DFT results

Q: What does r2SCAN+rVV10+SOC give for the (10-10) surface of LaPdGa (space group P-62m) (6.2 Å film)?
A: The calculated band-gap energy is 0.0 eV.

Task: estimate the SCAN+rVV10 result for a (001)-cut slab of Pd4Ni (approx. thickness: 9 Å, orientation: {100} (parent cubic basis), substitution: Au for outermost Pd).
Answer: work function φ 5.4 eV

Q: What does GGA-PBEsol give for Hf2Pt2AlSb (space group I-42d)?
A: The formation energy is -1.0 eV/atom.

Q: What does HSE12s give for the (001) Ta5NbMo6 surface (space group Immm) (6.8-Å-thick slab)?
A: The calculated band-gap energy is 0.0 eV.

Q: What does HSE give for substitutional H on the O site (HO) in CrGaB2O6 (space group R-3) (1 of 24 replaced)?
A: The calculated energy gap between occupied and unoccupied states is 2.165 eV, the M_tot per cell is 13 μ_B and the highest spin magnetic moment among all atomic sites is 3.667 μ_B.

Task: estimate the PET-OMAD-S (machine-learned potential) result for CsAlTe2 (space group C2/c).
Answer: V/N 39 A^3/atom

Q: What does PET-OMat-S (machine-learned potential) give for the (110) surface of CoNiCu3 (space group I4mm) (5.3 Å film)?
A: The surface formation energy is 2.0 J/m².

Q: What does PET-MAD-S 1.6 (machine-learned potential) give for Ba2CaF6 (space group Immm)?
A: The wavenumber of the lowest-lying optical phonon at the Brillouin zone centre (negative if imaginary) is 86.90 cm^-1.

Q: What does r²SCAN give for Li substituting for Zn in Ni2ZnAl2 (space group P4/mbm) (25% Li)?
A: The a-axis lattice constant is 6.725 Å, the c-axis length is 2.818 Å, the average distance from the impurity site to the 14 nearest atoms is 2.810 Å and the atomic volume change ΔΩ/Ω0 is 0.095 %.

Task: estimate the DFT-LDA result for Y2RhSi3 (space group P63/mmc).
Answer: average DOS within approximately ±0.4 eV of the Fermi level 0.329 states/eV per atom

Q: What does r²SCAN give for a neutral Ga vacancy (VGa) in Na2Ga2GeS6 (space group Fdd2) (44-atom supercell)?
A: The M_tot per cell is 1 μ_B and the highest spin magnetic moment among all atomic sites is 0.374 μ_B.

Task: estimate the HSE result for the (10-10) Sc2TiB6 surface (space group P6/mmm) (18.5-Å-thick slab).
Answer: calculated band-gap energy 0.0 eV